Computed values

formula	space group	case	method	remark	result
TiPtAu intermetallic	-	(001) slab, film thickness ~8 Å, plane indexed on the ordered lattice, Zn replacing the outermost Au atoms	LDA	-	electronic DOS in a window of about ±0.2 eV centered on the Fermi energy 0.691 states/eV per atom
cubic cesium manganese bromide (Cs2MnBr6)	Fm-3m, cubic	(110) slab, film thickness 11.2 Å	HSE06	-	calculated energy gap 1.2 eV
orthorhombic BSe3Y4	Cmmm, orthorhombic	-	r²SCAN	-	cell volume per atom 23 Å^3/atom
monoclinic AsIn3NSb	Cm, monoclinic	neutral point defect V_{In} (site 2 of 3), supercell of 36 atoms	HSE03	-	electronic DOS in a window of about ±0.4 eV centered on the Fermi energy 0.115 states/eV per atom
Ta6WMo	I4/mmm	(100) surface, 6.9 Å film	GGA-PBEsol	-	surface energy γ 2.9 J m⁻²
hexagonal La3Ir2PtSn3 intermetallic	P-62m, hexagonal	(10-10) slab, film thickness 19.4 Å	r²SCAN	-	surface energy γ 1.1 J m⁻²
monoclinic GeS2Se4Sn2	C2/m, monoclinic	vanadium-for-tin substitution, 1 of 6 replaced	LDA	doubtful: it includes the strain energy of another functional's geometry	energy of substitution -0.7 eV
tetragonal KLi2SbSe4(100) slab	I-42m, tetragonal	film thickness 3.5 Å	mBEEF	-	IP 6.2 eV
orthorhombic V2Pd3 intermetallic	Cmcm, orthorhombic	-	MACE-MPA-0 (machine-learned potential)	-	arithmetic mean of the Voigt and Reuss shear moduli 43.24 GPa; polycrystalline Young's modulus (Hill) 118.1 GPa; polycrystalline Poisson's ratio ν (Hill average) 0.366; longitudinal sound velocity vl (polycrystalline) 4.616 km s⁻¹; polycrystalline shear wave velocity 2.123 km s⁻¹; Debye temperature ΘD from the average sound velocity 291.5 K
orthorhombic AgAsSe	Pnma, orthorhombic	-	MN15-L	doubtful	refractive index n (λ = 589 nm) 3.308
tetragonal strontium tin oxide (Sr2SnO4)	P4_2/ncm, tetragonal	point defect Bi_{Sn}, 1 of 4 replaced	TM	doubtful	net spin magnetic moment per cell 0.375 μ_B; maximum site-projected spin moment 0.074 μ_B
cubic AtFr(110) slab	Pm-3m, cubic	film thickness 9.9 Å	GGA-PBEsol	-	IP 4.7 eV
triclinic MoS3Te5W3	P1, triclinic	point defect Cl_{S} (site 3 of 3), 1 of 6 replaced	rVV10	-	energy of substitution 1.1 eV
Cs3YF6	P-1	-	DD-r2SCANH	-	calculated widest band gap in the vicinity of the Fermi level 11.43 eV; calculated gap between the highest occupied and lowest unoccupied levels 11.43 eV
chalcopyrite ZnSnAs2	I-42d	Pt substituting for Zn, 1 in 8	HSE06	doubtful: it includes the strain energy of another functional's geometry	energy of substitution 1.1 eV
Ta5V5Si6	Amm2	neutral Ta vacancy (next to 5 Si, 6 Ta and 4 V), 32-atom cell, from the pure elements	r²SCAN	-	energy of formation 2.9 eV
trigonal magnesium niobium oxide (Mg3Nb6O11)	P-3m1, trigonal	point defect W_{Mg} (6-fold site), 1 of 6 replaced	r²SCAN	doubtful	maximum site-projected spin moment 1.064 μ_B
monoclinic GeO6V2(100) slab	C2/m, monoclinic	film thickness 20.6 Å	MACE-MPA-0 (machine-learned potential)	-	surface energy γ 0.5 J m⁻²
D022 Pd3V	I4/mmm, tetragonal	-	GGA-PBEsol	not the ground state	magnetic moment per atom 0.1 μ_B/atom
MgYPd2	P4/mmm	(110) surface, 7.1 Å film	HSE06	doubtful: it includes the strain energy of another functional's geometry	surface energy γ 1.0 J m⁻²
tetragonal scandium manganese ruthenium silicide (ScMnRuSi2)	I-4m2, tetragonal	(100) slab, film thickness 7.7 Å	r2SCAN+rVV10	-	electronic DOS in a window of about ±0.2 eV centered on the Fermi energy 0.484 states/eV per atom; electron spin polarization in an energy window around EF 8.43 %; maximum site-projected spin moment 3.673 μ_B
Mg6Ag5Sn	C2/m	neutral Mg vacancy (14-fold site), 24-atom cell, from the pure elements	MS-B86bl	doubtful: it includes the strain energy of another functional's geometry	energy of formation 1.3 eV
monoclinic Al2Co4GeSi3	Cm, monoclinic	-	r²SCAN	-	cell volume per atom 12 Å^3/atom
trigonal Hf2Pt2S3Se5	P3m1, trigonal	point defect Ta_{Hf} (site 2 of 2), 1 of 8 replaced	vdW-DF-C09	-	calculated gap between the highest occupied and lowest unoccupied levels 0.000 eV
α-BaO8P2Zr	-	point defect Cl_{O} (site 2 of 3), 1 of 32 replaced	MS-PBEl	-	net spin magnetic moment per cell 1 μ_B; maximum site-projected spin moment 0.337 μ_B
orthorhombic hafnium nitride (Hf2N)	Pnnm, orthorhombic	(001) slab, film thickness 4.8 Å	GGA-PBEsol	-	surface energy γ 2.5 J m⁻²
monoclinic Ni3CuSn3 intermetallic	Cm, monoclinic	(010) slab, film thickness 10.1 Å	HSE06	-	calculated energy gap 0.0 eV
hexagonal Ba3O3S4V2	P6_3, hexagonal	point defect Sc_{V} (3-fold site), 1 of 4 replaced	TM	-	electronic DOS in a window of about ±0.4 eV centered on the Fermi energy 0.189 states/eV per atom; electron spin polarization in an energy window around EF 69.27 %; net spin magnetic moment per cell 1.708 μ_B; maximum site-projected spin moment 0.968 μ_B
tetragonal barium copper nitride (Ba2CuN2)	I4/mmm, tetragonal	(100) slab, film thickness 4.0 Å	GGA-PBEsol	-	electron work function 1.7 eV
Ta4NbCN4	P3m1	neutral Ta-on-Nb antisite, 40-atom cell	OFR2	-	electronic DOS in a window of about ±0.4 eV centered on the Fermi energy 0.319 states/eV per atom
tetragonal MgZr3Co2 intermetallic	P4/mmm, tetragonal	(101) slab, film thickness 5.9 Å	HSE06	-	electron spin polarization in an energy window around EF 6.55 %; maximum site-projected spin moment 1.502 μ_B
monoclinic Cl6IRb	C2/m, monoclinic	point defect F_{Cl} (site 1 of 2), 1 of 24 replaced	DSH	doubtful: the cells may differ in a second way, such as a distortion that only some of them made, so their differences needn't come from the stated change	calculated widest band gap in the vicinity of the Fermi level 3.429 eV; calculated gap between the highest occupied and lowest unoccupied levels 3.429 eV